Task: estimate the HSE06 result for V_O–2H complex near the interface of a-Al2O3 on a-InGa3Zn2O8 (d_int = 2.6 Å (in a-InGa3Zn2O8, from interface #1)) (remark: one site in one model; the passivant doesn't stay bonded at the defect; its depth differs with its charge).
Answer: net spin moment (charge state +4) 0.00 μB

Q: What does HSE06 give for a Si dangling-bond center (•Si≡N3) with its Si replaced by P near the interface between SiO2 and the underlying Si3N4 (d_int = 2.0 Å (in a-Si3N4, from interface #1)) (remark: one site in one model)?
A: The net spin moment (charge state +1) is 1 μB, the length of the P atom's shortest bond, to N (charge state +1) is 1.623 Å, the intrinsic atomic orbital (IAO) charge of the P atom (charge state +1) is 1.42 e and the largest Hirshfeld spin of one atom, on P (charge state +1) is 0.55 μB.

Q: What does HSE06 give for oxygen vacancy near the a-SiO2/a-InGaZnO4 interface (model 2) (site with 2 In and 1 Si neighbors in amorphous SiO2, 0.4 Å away from interface 1) (remark: one site in one model)?
A: The net spin moment (charge state 0) is 0.00 μB and the shortest distance across the vacancy, Si-In (charge state 0) is 2.65 Å.

Task: estimate the HSE06 result for an unsaturated bond on a Ge atom bonded to three other Ge atoms, close to the interface of GeO2 on Ge(111) (1.0 Å from interface 1 on the Ge side) (remark: one site in one model).
Answer: net spin moment (charge state -1) 0.00 μB, length of the Ge atom's shortest bond, to Ge (charge state -1) 2.482 Å and intrinsic atomic orbital (IAO) charge of the Ge atom (charge state -1) -0.07 e

Task: estimate the HSE06 result for interstitial O in the Si4O5N2/Si(001) interface region (5.0 Å into the amorphous Si4O5N2 from interface 2, bonded to 1 N + 1 Si at charge 0, bonded to 2 Si at charge -2) (remark: one site in one model; its depth differs with its charge).
Answer: net spin moment (charge state -2) 0.00 μB, length of the O atom's shortest bond, to Si (charge state -2) 1.657 Å and intrinsic atomic orbital (IAO) charge of the O atom (charge state -2) -0.95 e

Task: estimate the HSE06 result for V_O defect in the interface region of a-HfO2 on a-In3GaZn2O8 (site with 3 Ga and 1 Zn neighbors in amorphous In3GaZn2O8, 5.0 Å away from interface 1) (remark: one site in one model; the defect moves or rebonds away from this site).
Answer: net spin moment (charge state +2) 0.00 μB and shortest distance across the vacancy, Ga-Ga (charge state +2) 3.05 Å

Task: estimate the HSE06 result for a Si dangling bond (backed by two Si and one O) near the interface of SiO2 on Si(001) under 1.5% biaxial compression (0.8 Å from interface 2 on the Si side) (remark: one site in one model).
Answer: net spin moment (charge state -1) 0.00 μB, length of the Si atom's shortest bond, to O (charge state -1) 1.682 Å and intrinsic atomic orbital (IAO) charge of the Si atom (charge state -1) 0.27 e

Q: What does HSE06 give for a single oxygen vacancy near the interface between (100)-oriented orthorhombic Hf0.5Zr0.5O2 and the amorphous SiO2 beneath it (0.3 Å into the orthorhombic Hf0.5Zr0.5O2 from interface 2, at a site bonded to 1 Hf + 1 Si + 1 Zr) (remark: one site in one model)?
A: The net spin moment (charge state -1) is 1 μB, the shortest distance across the vacancy, Si-Hf (charge state -1) is 2.83 Å and the largest Hirshfeld spin of one atom, on Hf (charge state -1) is 0.33 μB.

Task: estimate the HSE06 result for V_O defect in the interface region of a-HfO2 on a-InGa3Zn2O8 (interface 2, depth 0.1 Å into a-HfO2, CN(Hf) = 2, CN(In) = 1, CN(Zn) = 1) (remark: one site in one model).
Answer: net spin moment (charge state +1) 1 μB, shortest distance across the vacancy, Zn-In (charge state +1) 2.90 Å and largest Hirshfeld spin of one atom, on In (charge state +1) 0.35 μB

Q: What does HSE06 give for Ge dangling bond back-bonded to two Ge and one O near the Al2O3/Ge(001) interface (interface 1 (Al2O3 on the upper Ge(001) face), 0.8 Å into the Ge) (remark: one site in one model)?
A: The net spin moment (charge state -1) is 0.00 μB, the length of the Ge atom's shortest bond, to O (charge state -1) is 2.01 Å and the intrinsic atomic orbital (IAO) charge of the Ge atom (charge state -1) is 0.19 e.

Q: What does HSE06 give for gold atom replacing sulfur in a free-standing 2H-MoS2 monolayer (remark: such sites, shapes and spins missed their lab check)?
A: The net spin moment (charge -1) is 2 μB, the distance from the Au atom to its nearest neighbour, Mo (charge -1) is 2.75 Å and the Bader charge of the Au atom (charge -1) is -0.21 e.

Q: What does HSE06+D3(BJ) give for a Se vacancy near the interface of h-BN on monolayer WSe2 (z = 1.6 Å into the ML WSe2 from interface 2, site with 3 W nearest neighbours) (remark: one site in one model)?
A: The net spin moment (charge state -2) is 0.00 μB and the shortest distance across the vacancy, W-W (charge state -2) is 3.19 Å.

Q: What does r2SCAN give for amorphous SiOₓ (x = 1.75) containing one interstitial Cu atom (+1 charge state, average over supercells) (remark: the glass is a bond-switching model)?
A: The net spin moment (at the start of migration) is 0 μB, the distance from Cu to its nearest atom (at the start of migration) is 1.96 Å and the strain energy of the glass (at the start of migration) is 0.50 eV.

Task: estimate the r2SCAN+rVV10 result for one H2 molecule on free-standing graphene with a single C vacancy (dissociated and chemisorbed) (remark: one such state, which may not be the lowest).
Answer: net spin moment 2 μB

Task: estimate the HSE06 result for Mo_Se in free-standing monolayer Janus 2H-MoSSe (remark: such sites, shapes and spins missed their lab check).
Answer: net spin moment (charge +1) 1 μB, net spin moment (charge 0) 2 μB and net spin moment (charge -1) 3 μB

Task: estimate the r2SCAN+rVV10 result for the Ne-graphene system (single atom, defect-free sheet, no substrate) (activated complex for permeation) (remark: bonds of the sheet break open).
Answer: net spin moment 0.00 μB, size of the largest atomic moment that opposes the main one (in its PAW sphere) 0.28 μB and size of the largest atomic moment (in its PAW sphere) 0.28 μB

Q: What does HSE06 give for an O-site vacancy near the SiO2 (nitrided)/SiC (4H, polar faces) interface (d = 3.9 Å into a-SiO2 from interface #1, 4H-SiC(0001) (Si face)/SiO2 (nitrided), site CN = 2 (Si)) (remark: one site in one model)?
A: The net spin moment (charge state -1) is 1 μB, the shortest distance across the vacancy, Si-Si (charge state -1) is 2.73 Å and the largest Hirshfeld spin of one atom, on Si (charge state -1) is 0.39 μB.

Task: estimate the HSE06 result for an N vacancy near the interface of Si2N2O on Si(001) (4.6 Å into the amorphous Si2N2O from interface 2, at a site bonded to 3 Si) (remark: one site in one model).
Answer: net spin moment (charge state 0) 1 μB, shortest distance across the vacancy, Si-Si (charge state 0) 2.24 Å and largest Hirshfeld spin of one atom, on Si (charge state 0) 0.50 μB

Task: estimate the HSE06 result for Au on Pt's site beside a vacancy of Se in free-standing monolayer 1T-PtSe2 (remark: may be a broken-symmetry spin state; such sites, shapes and spins missed their lab check).
Answer: net spin moment (charge +1) 0.0 μB and net spin moment (charge -1) 0.0 μB

Q: What does HSE06 give for the W_S–V_S complex with the vacancy across the layer in free-standing monolayer 2H-WS2 (remark: such sites, shapes and spins missed their lab check)?
A: The net spin moment (charge +2) is 0.0 μB, the net spin moment (charge +1) is 1 μB, the net spin moment (charge 0) is 0.0 μB and the net spin moment (charge -1) is 1 μB.

Task: estimate the HSE06 result for an N vacancy near the pseudomorphic Al0.25Ga0.75N/GaN(0001) interface (d = 3.5 Å into Al0.25Ga0.75N from interface 1, (0001) Ga-face of GaN abutting Al0.25Ga0.75N, NN: 1 Al + 3 Ga) (remark: one site in one model).
Answer: net spin moment (charge state 0) 1 μB, shortest distance across the vacancy, Ga-Ga (charge state 0) 2.89 Å and largest Hirshfeld spin of one atom, on Ga (charge state 0) 0.20 μB

Task: estimate the HSE06 result for an N vacancy near the interface of Si3N4 on the polar faces of Al0.25Ga0.75N (3.4 Å into the amorphous Si3N4 from interface 1, the metal face, (0001), of Al0.25Ga0.75N against Si3N4, at a site bonded to 3 Si) (remark: one site in one model).
Answer: net spin moment (charge state +1) 0.00 μB and shortest distance across the vacancy, Si-Si (charge state +1) 2.63 Å

Task: estimate the HSE06 result for Sn on In's site in free-standing monolayer InSe (remark: such sites, shapes and spins missed their lab check).
Answer: net spin moment (charge -1) 0.0 μB, distance from the Sn atom to its nearest neighbour, Se (charge -1) 2.72 Å and Bader charge of the Sn atom (charge -1) 0.72 e

Q: What does HSE06 give for yttrium atom replacing molybdenum in a free-standing 2H-MoSe2 monolayer (remark: such sites, shapes and spins missed their lab check)?
A: The net spin moment (charge -2) is 1 μB, the distance from the Y atom to its nearest neighbour, Se (charge -2) is 2.70 Å and the Bader charge of the Y atom (charge -2) is 1.72 e.

Q: What does HSE06 give for an O vacancy with added 2 H near the interface of amorphous Al2O3 on amorphous InGaZn4O7 (1.9 Å into the amorphous Al2O3 from interface 1) (remark: one site in one model)?
A: The net spin moment (charge state +2) is 0.00 μB.

Task: estimate the HSE06 result for V_O defect in the interface region of a-HfO2 on a-Al2O3 (site with 1 Al and 3 Hf neighbors in amorphous HfO2, 0.5 Å away from interface 2) (remark: one site in one model).
Answer: net spin moment (charge state 0) 0.00 μB and shortest distance across the vacancy, Al-Hf (charge state 0) 2.98 Å

Task: estimate the HSE06 result for an In dangling bond (backed by two As and one O) with Si in place of the In near the interface of HfO2 on In-terminated InAs(001) (interface 1 (cation-terminated upper (001) face of InAs under HfO2), 0.2 Å into InAs) (remark: one site in one model).
Answer: net spin moment (charge state +1) 1 μB, length of the Si atom's shortest bond, to O (charge state +1) 1.667 Å, intrinsic atomic orbital (IAO) charge of the Si atom (charge state +1) 0.97 e and largest Hirshfeld spin of one atom, on Si (charge state +1) 0.47 μB

Q: What does HSE06 give for a regular Si atom (as a self-trapping site) near the interface of monoclinic HfO2(001) on amorphous SiO2 (a-SiO2 side, 0.6 Å from interface 1, site with 4 O nearest neighbors) (remark: one site in one model; the carrier is trapped on other atoms nearby)?
A: The net spin moment (charge state +1) is 1 μB and the largest Hirshfeld spin of one atom, on O (charge state +1) is 0.52 μB.

Task: estimate the HSE06 result for a Si dangling bond (backed by two Si and one O) near the interface of Al-doped HfO2/SiO2 on Si(001) (0.6 Å into the Si from interface 1, the upper (001) face of Si against SiO2) (remark: one site in one model).
Answer: net spin moment (charge state -1) 0.00 μB, length of the Si atom's shortest bond, to O (charge state -1) 1.708 Å and intrinsic atomic orbital (IAO) charge of the Si atom (charge state -1) 0.23 e

Q: What does HSE06 give for HfO2/Si(001) interface with a nearby oxygen vacancy (in amorphous HfO2, 5.3 Å from interface 1 (HfO2 on the top Si(001) surface), site bonded to 3 Hf) (remark: one site in one model)?
A: The net spin moment (charge state +1) is 1 μB, the shortest distance across the vacancy, Hf-Hf (charge state +1) is 3.33 Å and the largest Hirshfeld spin of one atom, on Hf (charge state +1) is 0.24 μB.

Task: estimate the HSE06 result for the Cl_Se–V_Se complex with the vacancy across the layer in free-standing monolayer 2H-WSe2 (remark: such sites, shapes and spins missed their lab check).
Answer: net spin moment (charge +1) 0.0 μB, distance from the Cl atom to its nearest neighbour, W (charge +1) 2.42 Å, Bader charge of the Cl atom (charge +1) -0.57 e, net spin moment (charge 0) 1 μB, distance from the Cl atom to its nearest neighbour, W (charge 0) 2.42 Å and Bader charge of the Cl atom (charge 0) -0.59 e

Q: What does HSE06 give for substitutional point defect Ni_N in an unsupported h-BN monolayer (remark: such sites, shapes and spins missed their lab check)?
A: The net spin moment (charge -1) is 0.0 μB, the distance from the Ni atom to its nearest neighbour, B (charge -1) is 1.90 Å and the Bader charge of the Ni atom (charge -1) is -0.70 e.